Calculated properties

MS0 run on PtPdIn (space group C2/m), (010) surface, 8.2 Å film finished: electronic density of states near the Fermi level (within about 0.2 eV) = 0.460 states/eV per atom
PET-OMat-S (machine-learned potential) run on CeIrSb (space group Pnma) finished: heat of formation = -0.86 eV atom⁻¹
HSE run on MgAg2Cu (space group I4/mmm), (100) surface, 6.0 Å film (remark: doubtful) finished: work function = 4.10 eV
GGA-PBEsol run on Fe7Ni (space group P4/mmm), Mn substituting for Fe (site 2 of 3), 1 in 28 (remark: doubtful) finished: electronic density of states near the Fermi level (within about 0.4 eV) = 1.304 states/eV per atom, electron spin polarization in an energy window around EF = 7.60 %, net spin magnetisation per cell = 26.46 μ_B, maximum site-projected spin moment = 2.082 μ_B
r²SCAN run on BaAgP (space group P63/mmc), (11-20) surface, 8.9 Å film finished: VBM depth below vacuum = 3.30 eV
GGA-PBEsol run on Mg4Pt2InAl (space group P-6m2), (11-20) surface, 9.0 Å film finished: theoretical band gap Eg = 0.00 eV
PBEsol+DMFT run on RhAg2F8 (space group C2/m), (1 0 0) facet, thickness t = 4.8 Å finished: largest lasting magnetic moment of any d shell in the paramagnetic regime = 0.890 μ_B, instantaneous d-shell moment (maximum over sites) = 1.401 μ_B
PBEsol+D3(BJ) run on K4Si2AsP3 (space group Cm) finished: volume per atom = 25.6 Å^3/atom
WC run on B2 CoGa (space group Pm-3m), Al_{Co}, 1 of 16 replaced finished: electronic density of states near the Fermi level (within about 0.4 eV) = 0.570 states/eV per atom, electron spin polarization in an energy window around EF = 10.54 %, net spin magnetisation per cell = 3.985 μ_B, maximum site-projected spin moment = 0.386 μ_B
LDA run on Fe3PtNi2 (space group P4/mmm), (1 1 0) facet, thickness t = 7.3 Å finished: work function = 4.69 eV
GGA-PBEsol run on Sc2AuAl3 (space group P63/mmc), (10-10) facet, thickness t = 9.3 Å finished: theoretical band gap Eg = 0.00 eV
HSE12s run on CsAuTe, (001)-cut slab, roughly 14 Å in thickness, outermost Cs sites occupied by Rb finished: electron affinity χ = 2.50 eV
r²SCAN run on ScZr4Co5 (space group P4/mmm), (1 0 1) facet, thickness t = 9.2 Å finished: surface energy = 2.32 J m-2
N12 run on ThPtIn (space group P-62m), (10-10) facet, thickness t = 13.0 Å finished: work function = 2.85 eV
GGA-PBEsol run on In3Ga2P4Sb (space group R3m), (11-20) facet, thickness t = 6.2 Å finished: electron affinity χ = 4.76 eV
GGA-PBEsol run on Ti2GaC MAX phase (space group P63/mmc), B_{C}, 1 of 8 replaced finished: electronic density of states near the Fermi level (within about 0.4 eV) = 0.413 states/eV per atom
HSE run on BaSrZnP2 (space group Cmc21) finished: theoretical band gap Eg = 1.35 eV
r²SCAN+SOC run on Sc6Ag5Bi (space group C2/m), Nb_{Sc} (next to 6 Ag, 2 Bi and 6 Sc), 1 of 12 replaced (remark: doubtful: it includes the strain energy of another functional's geometry) finished: energy of substitution = 1.70 eV
r²SCAN run on alpha-La2W2O9, Hf_{W} (5-fold site), 1 of 4 replaced finished: net spin magnetisation per cell = 2 μ_B, maximum site-projected spin moment = 0.671 μ_B
DD-r²SCANH run on MgCdZn6O8 (space group Pm), neutral O vacancy (site 1 of 8), 32-atom cell finished: theoretical widest gap in the density of states around EF = 3.174 eV, theoretical HOMO-LUMO energy gap ΔEHL = 3.174 eV
HSE run on Rh7Co (space group Fm-3m), Ir substituting for Rh (next to 12 Rh), 1 in 28 (remark: not the ground state) finished: electronic density of states near the Fermi level (within about 0.4 eV) = 0.714 states/eV per atom, electron spin polarization in an energy window around EF = -2.37 %, net spin magnetisation per cell = 13.79 μ_B, maximum site-projected spin moment = 2.537 μ_B
r²SCAN+rVV10 run on TiCoSn (space group Pnma), Pb_{Sn}, 1 of 8 replaced finished: electronic density of states near the Fermi level (within about 0.4 eV) = 0.531 states/eV per atom
r²SCAN run on WIrO4 (space group Cmmm) finished: cell length a = 6.552 angstrom, cell parameter along the b axis = 6.705 angstrom, unit-cell edge length c = 3.043 angstrom, calculated density = 10.93 g cm⁻³, ⟨dNN⟩ = 1.972 angstrom, separation of the closest pair of atoms = 1.923 angstrom
r²SCAN+rVV10 run on SrY2Ni4Ga2 (space group C2/m), (1 1 0) facet, thickness t = 7.6 Å finished: surface energy = 1.63 J m-2